DFT results

r2SCAN-D4/SMD//B3LYP-D4 run on aqueous cleavage of the Si-Cl bond of Si(SiH3)3-Cl (a cluster model of silicon after a halogen's etch) by water (helped by NH4⁺), with 3 extra water molecules treated explicitly, 1 mol L⁻¹ etchant, direct pathway involving no adduct (remark: this method missed its lab check; the change with temperature is unreliable) finished: base-10 logarithm of the per-bond Eyring rate in s⁻¹ at 80 °C and an etchant concentration of 1 mol L⁻¹ = 4.7
ωB97M-V/C-PCM//B3LYP-D4 run on aqueous cleavage of the Si-N bond of SiF3-NHSiH3 (a cluster model of silicon nitride) by water (helped by acetic acid), microsolvated by 3 extra waters, 1 mol/L etchant, associative route (remark: this method missed its lab check; the change with temperature is unreliable; ωB97M-V's Si-N barriers are far below those from measured etch rates) finished: base-10 logarithm of the per-bond Eyring rate in s⁻¹ at 80 °C and an etchant concentration of 1 mol L⁻¹ = 5.3